First-principles data

| formula | symmetry | case | functional | remark | result |
|---|---|---|---|---|---|
| ferroelectric orthorhombic hafnia | - | silicon–silicon complex (Si_{Hf}–Si_{Hf}), charge -1, spin 1/2, about C1 symmetry, nucleus: O with 2 Si at 1.69 to 1.81 Å and 1 Hf at 2.53 Å, 1.69 Å from the atom with the most spin | DD-PBE0 on HSE06 geometries | this charge is never the stable one; the electron may be partly the host's own; the sign means little, as η is near 1 | nuclear quadrupole coupling constant of ¹⁷O -5.03 MHz |
| bixbyite In2O3 | Ia-3 | interstitial H next to interstitial O, net spin 1 μB at charge 0 and 0 μB at charge -1 | HSE06 | one charge is never the lowest (negative U) | generalized coordinate change ΔQ, charge states 0/-1 3.99 amu^½ Å; largest atomic displacement between the 0 and -1 charge states 0.20 Å |
| bare wurtzite ZnO(10-10) | - | C atom (in CH3Al; bonded to 3 H and Al) of the adsorbed product of the step AlMe2* → AlMe* + Me* (earlier: AlMe3 monomer dissociates at its bond to Me), coverage 0.75 per nm² | PBEsol ΔSCF on r2SCAN+rVV10 geometries | its lab check passed, but had no case like this; the product may have lower forms | EB(C 1s) (adsorbate-free surface E_vac = 0, calibrated to one experimental line) 288.93 eV |
| α-cristobalite SiO2(101) with 4.9 single silanols per nm² | - | band of the rock of OH2 bonded to La (mixed with the wag of OH2 bonded to La; one mode per cell) at the reacting site after the step La-O-H* + Hf(NMe2)4 → La-O-Hf(NMe2)3* + HNMe2 (earlier: LaCp3 binds at O-H and loses Cp as CpH, then H2O replaces the grafted group's Cp with OH, releasing CpH (twice)), 1.6 nm² cell | r2SCAN+rVV10 | such values missed their lab check in r2SCAN+rVV10; other bonds also changed, which the equation doesn't show; the product may have lower forms | harmonic wavenumber 808 cm^-1; ω_harm (D in place of H) 583 cm^-1 |